DFT results

| crystal | system | functional | Cu-Cl distance (new bond in the first product) [Å] | Cu-Cl Mayer bond order (new bond in the first product) | Hirshfeld charge on the Cu in the first product [e] | B-N distance (new bond in the second product) [Å] | B-N Mayer bond order (new bond in the second product) | Hirshfeld charge on the B in the second product [e] |
|---|---|---|---|---|---|---|---|---|
| the gas-phase ligand exchange Cu(iPr-amd) + BCl3 → CuCl + BCl2N(C(CH3)(NCH(CH3)2))(CH(CH3)2) | iPr-amd: N,N'-diisopropylacetamidinate | ωB97X-D3(BJ) | 2.08 | 0.94 | 0.42 | 1.57 | 1.65 | 0.12 |